Calculated properties

AsIn, F incorporated on the As sublattice (F_As), uncharged defect, fluorine relaxed away from the ideal site, effectively an interstitial with an adjacent vacancy / r²SCAN (remark: the host's gap nearly or wholly closes in this functional; rough, as a distortion around the defect is nearly unstable) / stretching force constant between F and In (the 2 nearest In among the neighbors of F and of its starting site): 3.5 eV/Å² / stretching force constant between F and In (the 3rd to 4th nearest In among the neighbors of F and of its starting site): -0.2 eV/Å²